Calculated properties

triclinic O12 Pb3 Sr4 Zr1 (P-1, triclinic) by rSCAN (remark: doubtful: it includes the strain energy of another functional's geometry) -> alloy formation enthalpy from the Pnma parent compounds SrZrO3 and SrPbO3 1.534 meV/atom